amorphous InGaZnO_x (In/Ga/Zn molar ratio 1/4/1), O atom (bonded to 3 Ga; 3.79 Å from the defect) (the 3rd highest in shift of 3 such) at interstitial H (charge -1; as a hydroxyl; nearest metals Ga at 2.4 Å, In at 2.4 Å, Ga at 2.6 Å, Ga at 2.7 Å and Ga at 3.3 Å) by r2SCAN (remark: not checked against measurements; a learned potential made the glass; metals trap two of the electrons, and in HSE06 such forms are almost never as stable as charge +1; includes a lasting rearrangement of the glass; without the cell's charged background, about 0.2 eV higher per unit of positive charge; with the core hole its sign may differ) => initial-state O 1s binding-energy shift (relative to its element's mean in the defect-free film) -0.62 eV, initial-state O 1s binding-energy shift (relative to the same atom without the defect) -1.04 eV
splitting of CH2CCH* into co-products CH2C* and CH* on the (0001) face of cobalt by optB88-vdW//rev-vdW-DF2 (remark: the same calculation in rev-vdW-DF2 missed its lab check) => activation barrier from the adsorbed reactant 1.03 eV